HSE06 with spin-orbit coupling where it matters, at 300 K gives TlIn5S8 [Cm] a density-of-states mass of the holes in HSE06 of 3.17 mₑ.
HSE06 with spin-orbit coupling where it matters, at 300 K gives Sr2AuTaO6 [P21/m] a density-of-states mass of the holes in HSE06 of 10.78 mₑ.
HSE06 with spin-orbit coupling where it matters, at 300 K gives tetragonal GaOF [P4₁2₁2] a density-of-states mass of the holes in HSE06 of 3.89 mₑ.
HSE06 with spin-orbit coupling where it matters, at 300 K predicts that tetragonal In₄AsP₃ [I4̄2m] has a density-of-states mass of the holes in HSE06 of 0.77 mₑ.
HSE06 with spin-orbit coupling where it matters, at 300 K gives Sb8Se3S9 [P-1] a density-of-states mass of the holes in HSE06 of 1.79 mₑ.
HSE06 with spin-orbit coupling where it matters, at 300 K predicts that ZB gallium arsenide has a density-of-states mass of the holes in HSE06 of 0.60 mₑ.
HSE06 with spin-orbit coupling where it matters, at 300 K predicts that rhombohedral InGeS [R3̄m] has a density-of-states mass of the holes in HSE06 of 0.91 mₑ.
HSE06 with spin-orbit coupling where it matters, at 300 K predicts that monoclinic In₂SnSe₄ [C2/m] has a density-of-states mass of the holes in HSE06 of 0.37 mₑ.